- trinickel carbide (Ni<sub>3</sub>C) (R-3c, No. 167), S<sub>C</sub>, 1 of 8 replaced: r2SCAN substitution energy 0.20 eV
- ZrPtSe<sub>2</sub>Te<sub>2</sub> (P3m1, No. 156), Bi<sub>Se</sub> (next to 3 Zr), 1 of 8 replaced: r²SCAN+SOC density of electronic states g(E) within roughly 0.4 eV on either side of the Fermi level 0.230 states/eV per atom
- Si<sub>6</sub>C (R3m, No. 160), C<sub>Si</sub><sup>0</sup> (site 5 of 12), 42-atom simulation cell: r2SCAN density of electronic states g(E) within roughly 0.4 eV on either side of the Fermi level 0.068 states/eV per atom
- KAuTe<sub>2</sub> (P4/mbm, No. 127): PET-OMAD-S (machine-learned potential) formation energy per atom -0.45 eV/atom
- Li2ZrF6 (P-31m), (10-11) surface, 9.5 Å film: LDA IP 9.85 eV
- ZrAuCu (P-6m2, No. 187), Cd<sub>Cu</sub>, 1 of 12 replaced: HSE06 (remark: doubtful: it includes the strain energy of another functional's geometry) substitution energy 0.01 eV
- NaMgSb (P4/nmm, No. 129), Ag<sub>Mg</sub>, 1 of 16 replaced: PBEsol substitution energy 1.04 eV
- MnCoCdSi (110) surface (P4mm, No. 99), 5.8-Å-thick slab: LDA work function φ 4.74 eV